DFT results

formula  case  theory  remark  result
Si_2O≡Si dangling bond near the interface in Si(001)/SiO₂/HfO₂  0.6 Å into the Si from interface 1, the upper (001) face of Si against SiO2, total charge +1, reaction: Si-H + H in a bond of the channel → bare Si + H2  HSE06  one path at one site in one model; this method missed its lab check  energy of the transition state relative to the neutral dangling bond alone, H2 in the gas and a hole at the valence edge of Si 0.40 eV; energy of the final state relative to the neutral dangling bond alone, H2 in the gas and a hole at the valence edge of Si -0.32 eV
Si DB backed by three Si atoms near the Si(001)/HfO₂ interface  0.6 Å into the Si from interface 1, the upper (001) face of Si against HfO2, total charge +1, reaction: among the atoms of Si-H + H on an anion, a step that breaks Si-H and O-H and forms Si-H and O-H  HISS  one path at one site in one model; a more direct path may be much lower; the same calculation in HSE06 missed its lab check  energy of the transition state relative to the neutral dangling bond alone, H2 in the gas and a hole at the valence edge of Si -0.14 eV
Si(001)/Si₄O₅N₂ interface  Si dangling bond (backed by three Si, a model of the Pb1 centre) near the interface, 1.0 Å into the Si from interface 2, total charge +1, reaction: Si-H + H in a bond of the channel → bare Si + H2  HSE06  one path at one site in one model; the H2 is bound to the site; this method missed its lab check  energy of the transition state relative to the neutral dangling bond alone, H2 in the gas and a hole at the valence edge of Si 0.47 eV; energy of the final state relative to the neutral dangling bond alone, H2 in the gas and a hole at the valence edge of Si -0.02 eV
a Si dangling bond (backed by three Si) near the interface of Al2O3 on Si(001)  0.9 Å into the Si from interface 1, the upper (001) face of Si against Al2O3, total charge +1, reaction: Si-H + H on an anion → bare Si + H2  HISS  one path at one site in one model; a doubtful saddle; no saddle lies above both ends; the same calculation in HSE06 missed its lab check  energy of the transition state relative to the neutral dangling bond alone, H2 in the gas and a hole at the valence edge of Si 0.13 eV
Si DB backed by three Si atoms near the Si(001)/SiO₂ interface  0.7 Å into the Si from interface 2, total charge +1, reaction: Si-H + H on an anion → bare Si + H2  HISS  one path at one site in one model; an end point may not be fully relaxed; the same calculation in HSE06 missed its lab check  energy of the transition state relative to the neutral dangling bond alone, H2 in the gas and a hole at the valence edge of Si 0.32 eV; energy of the final state relative to the neutral dangling bond alone, H2 in the gas and a hole at the valence edge of Si -0.02 eV